Compound & Space group & Theory & Remark & Formation energy from the elements [eV per atom] \\
\hline
Mg2Cd4SeS4Te & Cm, monoclinic & HSE06 hybrid DFT & - & -0.92 \\
Mg3Pb4Se7 & C2/m, monoclinic & PET-OMAD-S (machine-learned potential) & - & -0.79 \\
BaSr3Hf2Se8 & Pm, monoclinic & BEEF-vdW & doubtful: it includes the strain energy of another functional's geometry & -1.70 \\
Ti8AlSb2 & C2/m, monoclinic & PET-MAD-S 1.6 (machine-learned potential) & - & -0.36 \\
La2Pt8Cu2AlGa3 & Pm, monoclinic & PET-OMat-S (machine-learned potential) & - & -0.76 \\
CeRuSi3 & I4mm, tetragonal & HSE06 hybrid DFT & doubtful: it includes the strain energy of another functional's geometry & -0.83 \\
Li2TlAsSe4 & I-42m, tetragonal & DFT (PBEsol) & - & -0.55 \\
Sc2Cu2In & P4/mbm, tetragonal & HSE06 hybrid DFT & doubtful: it includes the strain energy of another functional's geometry & -0.41 \\
Ga2AlAs3 & C2 & DFT-LDA & - & -0.37 \\
AuNiSb & F-43m, cubic & HSE06 hybrid DFT & doubtful: it includes the strain energy of another functional's geometry & -0.10 \\
MgZnSe2 & P3m1, trigonal & PET-OMat-S+D3(BJ) (machine-learned potential) & - & -0.93 \\
AgSi2Bi2As & Cc, monoclinic & PET-OMAD-S (machine-learned potential) & - & 0.29 \\
ScWN3 & P2_1/m, monoclinic & optB88-vdW & doubtful: it includes the strain energy of another functional's geometry & -1.38 \\
CoNiCu2 & P-6m2, hexagonal & r2SCAN+rVV10 & doubtful: it includes the strain energy of another functional's geometry & 0.09 \\
CsRbCa2H6 & Fm-3m, cubic & DFT-LDA & - & -0.52 \\
Cd4ZnSe5 & R3m, rhombohedral & PET-OMat-S (machine-learned potential) & - & -0.63 \\
PtAg2 & P2/m, monoclinic & HSE06 hybrid DFT & doubtful: it includes the strain energy of another functional's geometry & -0.03 \\
W2Ni3IrCo2 & Pm, monoclinic & DFT (PBEsol) & - & -0.14 \\
Y2CuAs2 & P6_3/mmc, hexagonal & PET-MAD-S 1.6 (machine-learned potential) & - & -1.35 \\
MoW3O8F8 & Imm2, orthorhombic & rev-vdW-DF2 & - & -2.49 \\
Mn3Fe9Co2Ni & Cm, monoclinic & r2SCAN meta-GGA & doubtful & 0.08 \\
Cs2IBr3 & Cm & PET-OMAD-S (machine-learned potential) & - & -1.38 \\
Sn5Si4Ge & Cm, monoclinic & r2SCAN meta-GGA & - & 0.14 \\
Sc2ZrTi3Nb2C8 & C2/m & r2SCAN meta-GGA & - & -0.87 \\